Calculated properties

compound & system & method & ⁶⁹Ga quadrupole coupling constant [MHz] & N↑ − N↓ in the atom's Voronoi cell [electrons] \\
\hline
GaN & Rh at the Ga position (Rh$_{\mathrm{Ga}}$), charge +1, spin 1/2, about C1 symmetry, nucleus: Ga with 4 N at 1.93 to 1.99 Å, 3.24 Å from the atom with the most spin & r²SCAN on HSE06 geometries & 13.5 & 0.005 \\